r2SCAN+rVV10 predicts that the (11-20) ordered Mg0.5Cd1.5Sb4SiBr8 surface (P3m1, #156) has an E_surf of 0.41 J/m^2.

r²SCAN predicts that the (11-21) surface of CaRh3Ga2 (P6/mmm) has an E_surf of 1.51 J/m^2.